First-principles data

orthorhombic Co5 Fe2 Ge1 in Pbam, #55, (100) face, thickness t = 12.2 Å / HSE06 / computed band gap: 0.00 eV
rhombohedral Al1 Cu7 in R-3m, #166, (11-20) face, thickness t = 3.9 Å / LDA / work function: 4.77 eV
monoclinic Mo2 Nb1 Se6 in Cm, #8 / optB88-vdW (remark: doubtful: it includes the strain energy of another functional's geometry) / formation energy: -0.72 eV per atom
Cd5Hg3Se6Te2 in P1, neutral Se vacancy (site 1 of 6), 32-atom cell, from the pure elements / TPSS (remark: doubtful: it includes the strain energy of another functional's geometry) / formation energy: 1.53 eV
trigonal Mn1 P1 Pd1 in P31m, #157, neutral P vacancy (9-fold site), cell size N_atoms = 27 / r²SCAN / mean outward shift of the defect site's first shell of neighbours: -0.103 Å / largest shift of a host atom: 0.173 Å
CrIr3 in Pm-3m, (111) surface, 6.5 Å film / HISS / computed band gap: 0.00 eV
monoclinic Cu2 Mn1 O5 in C2/m, #12, neutral O vacancy (2-fold site), cell size N_atoms = 32 / r²SCAN (remark: doubtful: two programs disagree under PBEsol) / largest spin moment on one atom: 2.205 μB
tetragonal Au1 Cs2 H5 in I4mm, #107, (100) face, thickness t = 12.4 Å / r²SCAN / surface energy: 0.16 J/m²